Computed values

compound  space group  case  method  remark  result
WMo2Si6  Fmmm  (001) surface, 13.6 Å film  r²SCAN  -  density of states within about 0.2 eV of the Fermi level 0.302 states/eV per atom
Y2NiAs2  P63/mmc, hexagonal  Sc_Y center, substituted fraction x = 1/12  GGA-PBEsol  -  density of states within about 0.4 eV of the Fermi level 0.330 states/eV per atom
MgCd2S3  Cm, monoclinic  Vac_Cd^{0} center (site 4 of 4), pure-element reservoirs, 36-atom supercell  rSCAN  doubtful: it includes the strain energy of another functional's geometry  formation energy 4.74 eV
VNbO4(0 0 1)  I41/a, tetragonal  d_slab = 10.1 Å  GGA-PBEsol  -  net magnetic moment 0.33 μB/atom
BaAgF6(0 1 0)  C2/m, monoclinic  d_slab = 7.7 Å  HSE  -  calculated band gap 0.00 eV
La2PtSe(11-20)  P63/mmc, hexagonal  d_slab = 8.2 Å  PET-OMAD-S (machine-learned potential)  -  surface energy 0.78 J/m2
alpha-Ti3C2Si  -  Nb_Ti center (3-fold site), substituted fraction x = 1/24  r²SCAN  -  density of states within about 0.4 eV of the Fermi level 0.301 states/eV per atom
LaRh4Sn6  I-42m  (001) surface, 4.8 Å film  r²SCAN  -  work function 4.57 eV
CoIr2Cu3Al3  Fmm2  -  PET-OMat-S (machine-learned potential)  -  volume 13.0 Å³/atom
ScMnRuSi2(1 0 0)  I-4m2, tetragonal  d_slab = 5.8 Å  HSEsol  doubtful: it includes the strain energy of another functional's geometry  surface energy 2.23 J/m2
Y6GaSn2  P-62m, hexagonal  Vac_Sn^{0} center, periodic cell with 27 atoms  r²SCAN  -  mean outward shift of the defect site's first shell of neighbours 0.047 Å; largest shift of a host atom 0.184 Å
chalcopyrite CuAlSe2  I-42d  Zn substituting for Cu, 1 in 10  r²SCAN  -  lattice constant a 5.626 Å; lattice constant c 11.11 Å; mean distance from the doped site to its 4 nearest neighbours 2.492 Å; change in volume per atom 1.675 %